| formula | symmetry | system | theory | remark | result | lab value |
|---|---|---|---|---|---|---|
| calcium lead tin telluride (CaPb2SnTe4) | P4/mmm | - | DFT-HSE06 | - | unit-cell edge length a 4.560 Å; length of lattice vector c 12.92 Å; mass per unit volume 6.697 g/cc; average nearest-neighbor distance 3.220 Å; mean Ca–neighbor distance (6 nearest neighbors) 3.230 Å | - |
| CaPbHf2O6 | Imm2 | neutral Ca-on-Pb antisite, 40-atom cell, from the pure elements | OFR2 | doubtful: it includes the strain energy of another functional's geometry | E_f -3.95 eV | - |
| zinc tantalum niobium nitride (ZnTaNbN4) | Imma | - | MACE-MPA-0 (machine-learned potential) | - | volume 12.1 Å3/atom | - |
| InAl2 intermetallic | P-3m1 | Cd atom occupying an Al lattice site (CdAl), sublattice concentration 1/18 | PET-OMAD-S (machine-learned potential) | - | ΔE_sub 0.06 eV | - |
| SrScPt2Zn intermetallic | I-4m2 | neutral interstitial Pt (Pt_i), calculated in a cell of 25 atoms | DFT-PBEsol | - | density of states within about 0.4 eV of the Fermi energy 0.516 states/eV per atom | - |
| indium gallium antimonide (InGa3Sb4) | Pm | - | DFT-HSE06 | - | calculated largest gap near EF 0.277 eV; calculated energy gap between occupied and unoccupied states 0.277 eV | Ga0.75In0.25Sb (alloy, F-43m): band gap 0.5 eV (polycrystal, 300 K, electrical and optical) |
| CoCu intermetallic | R3m | Au atom occupying a Cu lattice site (AuCu) (site 4 of 4), 25% Au substitution | PBEsol+DMFT | - | largest long-lived d-shell local moment in the paramagnetic state 1.076 Bohr magnetons; largest instantaneous d-electron local moment 1.681 Bohr magnetons | - |
| RuRhPt2Al4 intermetallic | P4mm | - | DFT-HSE06 | - | density of states within about 0.2 eV of the Fermi energy 0.198 states/eV per atom | - |
| lutetium scandium oxide (LuScO3) | P63/mmc | - | DFT-PBEsol | - | lowest ω_opt(Γ) (< 0 if imaginary) 64.87 1/cm; direction-averaged optical dielectric constant 4.382; n_avg (long-wavelength limit, mean over directions) 2.093; birefringence (ne − no) 0.009 | - |
| NbTi3O8 | Immm | neutral O vacancy (site 2 of 3), 36-atom cell | DFT-r2SCAN | - | density of states within about 0.4 eV of the Fermi energy 0.541 states/eV per atom | - |
| La3Ni | Pnma | - | DFT-PBEsol | - | volume 28.3 Å3/atom | - |
| strontium lanthanum silicide (SrLaSi3) | Cmcm | - | DFT-HSE06 | - | calculated band gap Eg 0.00 eV | - |
| Al2B5N7 | Cm | neutral Al vacancy, 70-atom cell | r2SCAN+rVV10 | - | total spin moment per cell 3 Bohr magnetons; maximum site-projected spin moment 0.493 Bohr magnetons | - |
| TiAl3-type TaPd3 | - | Lu atom occupying a Pd lattice site (LuPd) (site 1 of 2), sublattice concentration 1/27 | DFT-PBEsol | - | density of states within about 0.4 eV of the Fermi energy 0.456 states/eV per atom | - |
| Ru2CoNi2Al5 intermetallic | P4/mmm | - | SevenNet-l3i5 (machine-learned potential) | without LO-TO splitting | highest Γ-point phonon frequency 406 1/cm | - |
| V2SiN2S2 | P-6m2 | - | DFT-PBEsol | - | formation energy per atom -1.00 eV/atom | - |